DFT results

| Crystal | Symmetry | Case | Theory | Remark | Result |
|---|---|---|---|---|---|
| MgHf2Ni4Al | P-3m1, #164 | - | LDA | - | DOS near E_F (about ±0.2 eV) 0.627 states/eV per atom |
| ZnCr2Se4 | Fd-3m | - | GGA-PBEsol | - | enthalpy of formation -0.5 eV per atom |
| LaSbO4 | I4_1/a, #88 | - | GGA-PBEsol | - | hole eff. mass (directional harmonic avg.) 3.673 m0 |
| PdTl2 | I4/mcm | (101) surface, 8.7 Å film | SG4 | - | DOS near E_F (about ±0.2 eV) 0.541 states/eV per atom |
| LaNi2Ga | P6_3/mmc, #194 | (10-10) slab, 7.2 Å thick layer | HSE | doubtful | DOS near E_F (about ±0.2 eV) 0.444 states/eV per atom |
| Pd3Ag13 | Amm2 | Li substituting for Pd (next to 11 Ag and 1 Pd), 1 in 6 | r²SCAN+D3(BJ) | - | DOS near E_F (about ±0.4 eV) 0.250 states/eV per atom |
| In3GaSe3S | Pm, #6 | atomically thin sheet, N = 2 layers | HSE06+D3(BJ) | - | theoretical VBM–CBM gap 2.0 eV |
| Li2HfF6 | P-31m, #162 | neutral N_{i} center, simulation box of 27 atoms | DD-PBE0 | - | theoretical largest energy gap near the Fermi level 7.539 eV; theoretical E_LUMO − E_HOMO 7.539 eV |